## NbSi2 in P6222, dissolved Na, rich limits set by the pure elements or spontaneous vacancies, ignoring other compounds
r2SCAN results
remark: this method missed its lab check
equilibrium Ea for Si-vacancy-assisted diffusion from the ground-state site, Nb-rich: 2.39 eV
Q (V_Si mechanism, equilibrium, Si-rich, from the most stable site): 3.73 eV

## titanium disilicide (TiSi2) in Cmcm, Al solute, rich limits set by the pure elements or spontaneous vacancies, ignoring other compounds
PBEsol on r2SCAN geometries results
remark: the same calculation in r2SCAN missed its lab check
equilibrium Ea for Si-vacancy-assisted diffusion from the ground-state site, Ti-rich: 0.82 eV
Q (V_Si mechanism, equilibrium, Si-rich, from the most stable site): 1.83 eV

## rhodium silicide (RhSi) in Pnma, Cu solute, rich limits set by the pure elements or spontaneous vacancies, ignoring other compounds
optB86b-vdW on r2SCAN geometries results
remark: the same calculation in r2SCAN missed its lab check
equilibrium Ea for Si-vacancy-assisted diffusion from the ground-state site, Rh-rich: 1.83 eV
Q (V_Si mechanism, equilibrium, Si-rich, from the most stable site): 5.81 eV

## IrSi in Pnma, dissolved Sb, rich limits set by the pure elements or spontaneous vacancies, ignoring other compounds
r2SCAN results
remark: this method missed its lab check; this route is in doubt
equilibrium Ea for Si-vacancy-assisted diffusion from the ground-state site, Ir-rich: 3.10 eV
Q (V_Si mechanism, equilibrium, Si-rich, from the most stable site): 4.57 eV

## titanium monosilicide (TiSi) in Pnma, Cu solute, rich limits set by the pure elements or spontaneous vacancies, ignoring other compounds
r2SCAN results
remark: this method missed its lab check; this route is in doubt
equilibrium Ea for Si-vacancy-assisted diffusion from the ground-state site, Ti-rich: 4.21 eV
Q (V_Si mechanism, equilibrium, Si-rich, from the most stable site): 5.82 eV

## ZrSi2 in Cmcm, dissolved Na, rich limits set by the pure elements or spontaneous vacancies, ignoring other compounds
PBEsol on r2SCAN geometries results
remark: the same calculation in r2SCAN missed its lab check
equilibrium Ea for Si-vacancy-assisted diffusion from the ground-state site, Zr-rich: 1.21 eV
Q (V_Si mechanism, equilibrium, Si-rich, from the most stable site): 3.18 eV

## ruthenium monosilicide (RuSi) in Pm-3m, Ta solute, rich limits set by the pure elements or spontaneous vacancies, ignoring other compounds
r2SCAN results
remark: this method missed its lab check; may not be converged with the cell's size; this route is in doubt
equilibrium Ea for Si-vacancy-assisted diffusion from the ground-state site, Ru-rich: 4.33 eV
Q (V_Si mechanism, equilibrium, Si-rich, from the most stable site): 4.67 eV